| Compound | Case | Method | Remark | Shortest edge of the pseudocubic cell [Å] | Middle edge of the pseudocubic cell [Å] | Longest edge of the pseudocubic cell [Å] |
|---|---|---|---|---|---|---|
| antipolar Pbca-HfO2 with 6.25% of the host cations replaced by gadolinium and 1.56% of the oxygen sites left vacant to compensate | on a (111) polar-phase template at +2% epitaxial strain, in its own energetically favored orientation, one Hf30Gd2O63 quasirandom configuration | DFT-LDA | not checked against measurements | 5.050 | 5.064 | 5.219 |
| polar Pca2₁ HfO2 containing Y on 12.5% of cation sites together with compensating O-site vacancies on 3.12% of O sites | on a (111) polar-phase template at +2% epitaxial strain, in its own energetically favored orientation, one Hf28Y4O62 quasirandom configuration | r²SCAN | not checked against measurements | 5.119 | 5.147 | 5.292 |
| antipolar orthorhombic Hf0.5Zr0.5O2 (Pbca) with 6.25% of the cations replaced by Sc and 3.12% of the anions by Cl | zero pressure, one Hf15Zr15Sc2O62Cl2 SQS | GGA-PBEsol | not checked against measurements | 5.030 | 5.084 | 5.259 |
| antipolar Pbca-Hf0.5Zr0.5O2 with 12.5% of the host cations replaced by gallium and 3.12% of the oxygen sites left vacant to compensate | on a (001) polar-phase template at 0% epitaxial strain, in its own energetically favored orientation, one Hf14Zr14Ga4O62 quasirandom configuration | r2SCAN+rVV10 | not checked against measurements | 5.015 | 5.024 | 5.251 |
| monoclinic P21/c Hf0.5Zr0.5O2 co-doped with Y (12.5%) and Mo (6.25%) on the cation sublattice | zero pressure, one Hf13Zr13Y4Mo2O64 SQS | DFT-LDA | not checked against measurements | 5.092 | 5.184 | 5.227 |
| polar Pca2₁ ZrO2 containing Be on 3.12% of cation sites together with compensating O-site vacancies on 1.56% of O sites | on a (111) polar-phase template at -2% epitaxial strain, in its own energetically favored orientation, one Zr31BeO63 quasirandom configuration | r²SCAN | not checked against measurements | 5.045 | 5.051 | 5.242 |
| polar Pca2₁ Hf0.5Zr0.5O2 containing Sc on 12.5% of cation sites together with compensating O-site vacancies on 3.12% of O sites | on a (001) polar-phase template at -2% epitaxial strain, in its own energetically favored orientation, one Hf14Zr14Sc4O62 quasirandom configuration | DFT-LDA | not checked against measurements | 4.906 | 5.039 | 5.200 |
| La-doped antipolar Pbca HfO2 (La on 12.5% of cation sites, compensating vacancies on 3.12% of O sites) with the dopants filling adjacent cation planes normal to the polar-phase c axis one after another | Hf28La4O62 supercell, zero stress | DFT-LDA | not checked against measurements | 5.036 | 5.091 | 5.191 |
| antipolar Pbca-Hf0.5Zr0.5O2 with 12.5% of the host cations replaced by gadolinium and 3.12% of the oxygen sites left vacant to compensate | on a (111) polar-phase template at +2% epitaxial strain, in its own energetically favored orientation, one Hf14Zr14Gd4O62 quasirandom configuration | DFT-LDA | not checked against measurements | 5.072 | 5.124 | 5.227 |
| vacancy-compensated Pr-doped ZrO2 (monoclinic, P21/c) with 18.8% Pr on cation sites and 4.69% vacancies on O sites | zero pressure, one Zr26Pr6O61 SQS | HSE | not checked against measurements | 5.244 | 5.277 | 5.373 |
| antipolar Pbca-ZrO2 with 6.25% of the host cations replaced by magnesium and 3.12% of the oxygen sites left vacant to compensate | on a (001) polar-phase template at 0% epitaxial strain, in its own energetically favored orientation, one Zr30Mg2O62 quasirandom configuration | r2SCAN+rVV10 | not checked against measurements | 5.067 | 5.091 | 5.239 |
| polar Pca2₁ ZrO2 containing Ga on 12.5% of cation sites together with compensating O-site vacancies on 3.12% of O sites | on a (001) polar-phase template at 0% epitaxial strain, in its own energetically favored orientation, one Zr28Ga4O62 quasirandom configuration | r²SCAN | not checked against measurements; the best-oriented polar phase is strongly distorted | 5.054 | 5.090 | 5.283 |
| non-polar Pbcn phase of Hf0.5Zr0.5O2 with 3.12% of the cations replaced by Mg and 6.25% by Ta | zero pressure, one Zr15Hf14Ta2MgO64 SQS | r²SCAN | not checked against measurements | 4.927 | 5.216 | 5.724 |
| monoclinic P21/c ZrO2 co-doped with Y (6.25%) and V (6.25%) on the cation sublattice | zero pressure, one Zr28Y2V2O64 SQS | r2SCAN+rVV10 | not checked against measurements | 5.129 | 5.197 | 5.353 |
| Hf0.25Zr0.75O2 in the tetragonal P42/nmc structure with Ga replacing 6.25% of the cations, charge-balanced by vacancies on 1.56% of the O sites | zero pressure, one Zr23Hf7Ga2O63 SQS | DFT-LDA | not checked against measurements | 5.014 | 5.018 | 5.098 |
| (Y, Ti)-codoped Pbcn HfO2 with 12.5% Y and 6.25% Ti on the cation sublattice and 3.12% compensating vacancies on the O sublattice | zero pressure, one Hf26Y4Ti2O62 SQS | GGA-PBEsol | not checked against measurements | 4.998 | 5.209 | 5.662 |